Simulation summary

formula & system & method & remark & result \\
\hline
amorphous SiO$_{2}$ with 4.1×10¹⁴ OH/cm² & reaction Ru(acac)2(CO)2 → Ru(acac)2(CO)* + CO (Ru(acac)2(CO)2 = bis(acetylacetonato)dicarbonylruthenium) at a full inhibitor layer of acetic acid (bound by AcOH + OH* → C2H3O2* + H2O; 3.4 per nm²), 1.45 nm² cell, gas at 10 Pa & transition-state theory on r2SCAN+rVV10 & not checked against measurements; an unconfirmed saddle; crowded by its periodic images; one patch of a glass that a learned potential made; the slab has a lower form; with estimated vibrations & activation energy of the reaction from the adsorbed state, from the local Arrhenius slope at 250 °C 2.21 eV; log10 A (s⁻¹), reaction from the adsorbed state, 250 °C 11.0; log10 of the rate constant from the adsorbed state in s⁻¹ at 250 °C -10.2 \\
amorphous Si3N4 with 4.3 NH2 and 4.3 NH per nm², carrying the product of N-H* + WCl5 → N-WCl4* + HCl & reaction WCl4* + H2 → WHCl3* + HCl, 1.16 nm² cell, gas at 10 Pa & transition-state theory on rev-vdW-DF2//r2SCAN+rVV10 & not checked against measurements; its edge-sharing tetrahedra may be unusually reactive; one patch of a glass that a learned potential made; the slab has a lower form & activation energy of the reaction from the adsorbed state, from the local Arrhenius slope at 250 °C 1.14 eV; log10 of the rate constant from the adsorbed state in s⁻¹ at 250 °C -0.5; log10 of the backward rate constant (s⁻¹) at 250 °C 8.5; activation energy from the local Arrhenius slope for gaseous product desorption at 250 °C 0.42 eV; log10 of the rate coefficient for desorption of the gaseous product in s⁻¹ at 250 °C 11.0; log10 of the reaction probability per impingement at T = 250 °C -14.1 \\